{"compound": "amorphous oxide with a metal composition of In:Ga:Zn = 2:1:3", "system": "O atom (bonded to 1 In and 3 Zn; 3.43 Å from the defect) at an O vacancy holding one H (charge +1; as H on metal; the missing O was bonded to 3 In and 1 Zn; nearest metals In at 2.0 Å, Zn at 2.3 Å, In at 2.4 Å, In at 2.5 Å and Zn at 2.8 Å)", "method": "LAK on r2SCAN geometries", "remark": "such values missed their lab check; a learned potential made the glass", "¹⁷O quadrupolar coupling constant C_Q [MHz]": 2.50}
{"compound": "amorphous In-Ga-Zn oxide (In:Ga:Zn = 10:1:1)", "system": "O atom (bonded to 4 In; 3.54 Å from the defect) at interstitial H (charge +1; as a hydroxyl; nearest metals Zn at 2.5 Å, In at 2.8 Å, In at 2.9 Å, In at 3.0 Å and In at 3.0 Å)", "method": "HSE06 on r2SCAN geometries", "remark": "such values missed their lab check; a learned potential made the glass; the structure isn't a minimum in HSE06; includes a lasting rearrangement of the glass", "¹⁷O quadrupolar coupling constant C_Q [MHz]": 0.67}
{"compound": "amorphous oxide with a metal composition of In:Ga:Zn = 4:2:3", "system": "O atom (bonded to 2 In and 1 Zn; 2.38 Å from the defect) at an O vacancy with one H 3.5 Å away (charge -1; as H on metal; the missing O was bonded to 3 In and 1 Zn; the metals nearest to the vacant site are In at 1.9 Å, In at 2.2 Å, In at 2.2 Å, In at 2.4 Å and Zn at 2.9 Å)", "method": "LAK on r2SCAN geometries", "remark": "such values missed their lab check; a learned potential made the glass; it may ionize in a larger cell; metals trap two of the electrons, and in HSE06 such forms are almost never as stable as charge +1", "¹⁷O quadrupolar coupling constant C_Q [MHz]": 4.72}
{"compound": "amorphous Ga-Zn oxide (Ga:Zn = 1:1)", "system": "O atom (bonded to 2 Ga and 1 Zn at 1.83 to 1.92 Å), defect-free, quenched sample 7", "method": "LAK on r2SCAN geometries", "remark": "such values missed their lab check; a learned potential made the glass; the sign means little, as η is near 1", "¹⁷O quadrupolar coupling constant C_Q [MHz]": -3.94}
{"compound": "indium zinc oxide (amorphous, 1 In per 5 Zn)", "system": "O atom (bonded to 4 Zn; 3.44 Å from the defect) at interstitial H (charge +1; as a hydroxyl; nearest metals Zn at 2.4 Å, Zn at 2.4 Å, Zn at 2.5 Å, Zn at 2.6 Å and Zn at 2.7 Å)", "method": "LAK on r2SCAN geometries", "remark": "such values missed their lab check; a learned potential made the glass; includes a lasting rearrangement of the glass", "¹⁷O quadrupolar coupling constant C_Q [MHz]": -2.08}
{"compound": "amorphous In-Ga oxide (In:Ga = 1:1)", "system": "O atom (of a hydroxyl; neighbours Ga at 1.87 Å (which has 4 O), Ga at 1.94 Å (5 O); H at 0.997 Å; 1.0 Å from the defect) at an O vacancy holding two H (charge +2; as one H on metal and a hydroxyl; the missing O was bonded to 3 Ga; nearest metals Ga at 1.9 Å, Ga at 2.0 Å, Ga at 2.4 Å, In at 3.3 Å and Ga at 3.3 Å)", "method": "HSE06 on r2SCAN geometries", "remark": "such values missed their lab check; a learned potential made the glass; the sign means little, as η is near 1", "¹⁷O quadrupolar coupling constant C_Q [MHz]": 6.53, "quadrupole asymmetry parameter η": 0.87}
{"compound": "amorphous Ga-Zn oxide (Ga:Zn = 1:2)", "system": "O atom (bonded to 1 Ga and 2 Zn; 3.44 Å from the defect) at interstitial H (charge +1; as a hydroxyl; nearest metals Ga at 2.4 Å, Zn at 2.4 Å, Zn at 2.5 Å, Zn at 2.9 Å and Zn at 3.0 Å)", "method": "HSE06 on r2SCAN geometries", "remark": "such values missed their lab check; a learned potential made the glass; includes a lasting rearrangement of the glass", "¹⁷O quadrupolar coupling constant C_Q [MHz]": 5.26}
{"compound": "gallium zinc oxide (amorphous, 5 Ga per 1 Zn)", "system": "O atom (bonded to 3 Ga; 2.73 Å from the defect) at an O vacancy with one H 2.1 Å away (charge -1; as H on metal; the missing O was bonded to 3 Ga; the metals nearest to the vacant site are Ga at 1.5 Å, Ga at 1.6 Å, Ga at 2.1 Å, Ga at 3.2 Å and Zn at 3.3 Å)", "method": "HSE06 on r2SCAN geometries", "remark": "such values missed their lab check; a learned potential made the glass; metals trap two of the electrons; the sign means little, as η is near 1", "¹⁷O quadrupolar coupling constant C_Q [MHz]": 5.63}
{"compound": "amorphous In-Ga-Zn oxide (In:Ga:Zn = 5:1:6)", "system": "O atom (bonded to 1 In and 3 Zn; 3.49 Å from the defect) at an O vacancy holding one H (charge +1; as H on metal; the missing O was bonded to 3 In and 1 Zn; nearest metals Zn at 2.0 Å, In at 2.3 Å, In at 2.4 Å, In at 2.8 Å and In at 2.8 Å)", "method": "LAK on r2SCAN geometries", "remark": "such values missed their lab check; a learned potential made the glass", "¹⁷O quadrupolar coupling constant C_Q [MHz]": -1.42}
{"compound": "amorphous oxide with a metal composition of In:Ga:Zn = 2:1:1", "system": "O atom (bonded to 1 In and 2 Ga; 3.15 Å from the defect) at an O vacancy with one H 3.4 Å away (charge -1; as H on metal; the missing O was bonded to 3 In and 1 Zn; the metals nearest to the vacant site are Ga at 1.6 Å, In at 1.7 Å, In at 2.4 Å, Zn at 3.0 Å and In at 3.6 Å)", "method": "HSE06 on r2SCAN geometries", "remark": "such values missed their lab check; a learned potential made the glass; metals trap two of the electrons, and in HSE06 such forms are almost never as stable as charge +1; the sign means little, as η is near 1", "¹⁷O quadrupolar coupling constant C_Q [MHz]": -5.01}
{"compound": "amorphous oxide with a metal composition of In:Ga:Zn = 2:3:1", "system": "O atom (bonded to 2 In, 1 Ga and 1 Zn; 2.52 Å from the defect) at interstitial H (charge -1; as H on metal; nearest metals Ga at 1.9 Å, Ga at 2.0 Å, In at 2.0 Å, Zn at 2.6 Å and In at 3.3 Å)", "method": "r²SCAN", "remark": "such values missed their lab check; a learned potential made the glass; usually not the lowest form at this charge", "¹⁷O quadrupolar coupling constant C_Q [MHz]": -1.59, "quadrupole asymmetry parameter η": 0.47}
{"compound": "amorphous oxide with a metal composition of In:Ga:Zn = 3:1:1", "system": "O atom (of a hydroxyl; neighbours In at 2.10 Å (which has 6 O), In at 2.11 Å (5 O), In at 2.25 Å (6 O); H at 0.991 Å; 0.99 Å from the defect) at interstitial H (charge +1; as a hydroxyl; nearest metals In at 2.3 Å, In at 2.6 Å, In at 2.7 Å, In at 2.9 Å and In at 3.3 Å)", "method": "HSE06 on r2SCAN geometries", "remark": "such values missed their lab check; a learned potential made the glass; includes a lasting rearrangement of the glass", "¹⁷O quadrupolar coupling constant C_Q [MHz]": -4.75, "quadrupole asymmetry parameter η": 0.39}